With r2SCAN+rVV10, we obtain for CdCsI₃ (Pnma) a relative mass loss Δm/m_0 for the first I removal step of 20.3 %.